Simulation summary

With r²SCAN, we obtain for AlSc2N3 (P-3m1) (+0.8% strain applied along the [0001] axis) a calculated smallest valence-to-conduction band gap at the same k-point of 2.274 eV.
With r2SCAN+rVV10, we obtain for Al3Co (P4/mmm) (biaxially strained by +1.6% in the (001) plane) a V/N of 14 Å³/atom.